Computed values

According to PET-OMAD-S (machine-learned potential), Li3Zr2Ir3B (R3m, #160) has a shear modulus (VRH average) of 48.01 GPa, an E_Hill of 129.5 GPa, a C11 of 252.0 GPa, a C12 of 128.8 GPa, a C13 of 79.90 GPa and a C33 of 218.1 GPa.